Computed values

At the DFT-PBEsol level, a (11$\bar{2}$0)-oriented surface of indium gallium oxide (InGaO$_2$) (R$\bar{3}$m, no. 166) (film 4.5 angstroms in thickness) shows an ionization potential of 4.34 eV. At the r²SCAN+rVV10 level, Ni substituting for In in TiAl3-type Pd3In (I4/mmm) (1 in 8) (remark: doubtful) shows a substitution energy of 2.42 eV. According to hybrid DFT (HSE06), a film, in (001) orientation, of barium tin copper selenide (BaSnCuSe$_3$) (thickness: approx. 9 Å, indexing: ordered cell) has a density of states N(E) averaged over approximately E$_F$ ± 0.2 eV of 0.329 states/eV per atom. At the HISS+SOC level, a (100)-oriented surface of barium magnesium sulfide (BaMgS$_2$) (Pnma, no. 62) (film 7.1 angstroms in thickness) shows an ionization potential of 6.05 eV. At the DFT-PBEsol level, the (101) surface of Cr8Rh (I4/mmm) (5.4 Å film) shows a computed E$_{gap}$ of 0.00 eV. According to DFT (r2SCAN), a (010)-oriented surface of lead iron bismuth oxide (Pb$_2$FeBiO$_6$) (C2/m, no. 12) (film 11.3 angstroms in thickness) (remark: not the ground state) has a conduction band minimum below the vacuum level of 4.81 eV. According to HSE12s, a (11$\bar{2}$0)-oriented Li$_4$NaNBr$_2$ surface (R$\bar{3}$m, no. 166) (film 5.7 angstroms in thickness) has a computed E$_{gap}$ of 2.40 eV. At the DFT-PBEsol level, a (11$\bar{2}$0)-oriented surface of lanthanum gold germanide (LaAuGe) (P$\bar{6}$m2, no. 187) (film 4.4 angstroms in thickness) shows a density of states N(E) averaged over approximately E$_F$ ± 0.2 eV of 0.977 states/eV per atom. At the HSEsol level, the V-Ru-Co-Pt compound VRuCoPt (Pmmm, no. 47) shows a density of states N(E) averaged over approximately E$_F$ ± 0.4 eV of 0.384 states/eV per atom. At the hybrid DFT (HSE06) level, a (010)-oriented surface of barium calcium silver sulfide (Ba$_2$CaAg$_2$S$_4$) (C2/m, no. 12) (film 8.1 angstroms in thickness) shows an ionization potential of 4.42 eV. At the SevenNet-0 (machine-learned potential) level, BiZnK$_2$Cs$_2$Sb (R3m, no. 160) shows a Hill-averaged shear modulus G$_H$ of 4.53 GPa, a Young's modulus (Voigt–Reuss–Hill average) of 11.16 GPa, a maximum zone-centre phonon frequency ω$_{max}$ of the modelled cell of 231.3 cm⁻¹, a ΔE$_{mix}$ vs. R$\bar{3}$m Cs$_2$K$_2$ZnSb$_2$ and R$\bar{3}$m Cs$_2$K$_2$ZnBi$_2$ of 0.953 meV atom⁻¹, a Poisson's ratio from the Hill-averaged bulk and shear moduli of 0.232 and a speed of sound (longitudinal, polycrystalline) of 1.954 km s⁻¹. According to HISS, the (110) surface of Ag9Cu (C2/m) (11.2 Å film) has a computed E$_{gap}$ of 0.00 eV.